Calculated properties

Compound	Symmetry	Case	Functional	Remark	Result
K3Ca3CoSb4	#186	-	GGA-PBE	-	energy of formation -0.5 eV/atom
Ge2SeTe	-	sheet, +3% biaxial strain in its plane	r2SCAN+rVV10	-	mean distance to the nearest neighbour 2.612 Å; height between the outermost atoms 8.742 Å; shortest distance from Se to its first shell of neighbours 2.522 Å; longest distance from Se to its first shell of neighbours 2.658 Å
trigonal Te	-	-2% biaxial strain in the (0001) plane	GGA-PBE	-	energy relative to the unstrained cell 2.372 meV/atom; mean in-plane stress, positive in tension -0.547 GPa
WSe2	-	two-dimensional (2D) nanosheet, +1% biaxial strain in its plane	MACE-MPA-0+D3(BJ) (machine-learned potential)	-	energy relative to the unstrained cell 2.651 meV/atom; mean in-plane stress, positive in tension 1.331 N/m
Ta	#225	-	r²SCAN	-	density of states within about 0.2 eV of the Fermi level 1.150 states/eV per atom; mean Fermi velocity 5.778 10⁵ m/s
Cu2FCl	P4/mmm	-	MS2	doubtful	density of states within about 0.2 eV of the Fermi level 0.039 states/eV per atom
KCd4P3	#166	-3% biaxial strain in the (0001) plane	PBEsol+D3(BJ)	-	energy relative to the unstrained cell 17.75 meV/atom; mean in-plane stress, positive in tension -4.459 GPa
ScLaO3	C2/c	-	MACE-MPA-0 (machine-learned potential)	-	shear modulus (Hill average) 72.77 GPa; Young's modulus (Hill average) 186.0 GPa; Poisson's ratio (Hill average) 0.278; longitudinal speed of sound in a polycrystal 6.458 km/s; transverse speed of sound in a polycrystal 3.580 km/s; elastic Debye temperature 497.9 K
HfCo3C2	#191	on the lattice of HfCo3B2	GGA-PBE	-	computed band gap 0.0 eV
MgZnSi2O6	#146	-	r²SCAN	without LO-TO splitting	top optical phonon 795 cm-1
CdZn3Se2Te2	#6	at 1.5 GPa	HSE06@PBE	-	computed band gap 1.5 eV
MoSSe	#186	+0.75% biaxial strain in the (0001) plane	DFT-LDA	-	energy relative to the unstrained cell 1.515 meV/atom; mean in-plane stress, positive in tension 1.950 GPa
MgZnO2	#156	-	rigid-ion Morse (force field)	-	energy relative to the Cm structure 0.61 meV/atom
TiTa3Mo4	#35	+0.5% biaxial strain in the (010) plane	DFT-LDA	-	density of states within about 0.2 eV of the Fermi level 0.939 states/eV per atom
MoSe2	-	two-dimensional (2D) nanosheet	HSE06@PBE	-	ionization energy 5.4 eV
corundum-type Rh2O3	-	-1.5% biaxial strain in the (10-10) plane	GGA-PBE	-	hole mass (harmonic mean over directions) 2.106 m_e; energy relative to the unstrained cell 4.958 meV/atom; mean in-plane stress, positive in tension -4.753 GPa